Simulation summary

Within DFT-PBE, rhombohedral Hf2ZrGeO8 [R3m, No. 160] is found to have a computed smallest valence-to-conduction band gap at the same k-point of 2.261 eV.